r2SCAN with the gap of VASP's r2SCAN, with independent particles run on Ga2Pd6S9 [F222], gap: own, wavelength: 193, period: 100, width: 30, height: 150 finished: film n at 193 nm = 1.87, imaginary refractive index k of the film at 193 nm = 1.54
r2SCAN+U run on GdMoO6Ti [Pna21] finished: volume = 11.8 Å³/atom
r²SCAN run on N3Ti4 [Cmmm] finished: ρ(300 K) for 8 nm × 8 nm wire from r2SCAN = 37.6 μΩ-cm
r2SCAN+U with the gap of HSE06, with independent particles run on NbO4V [C2/m] finished: imaginary refractive index k of the film at 193 nm = 0.75, film n at 193 nm = 2.81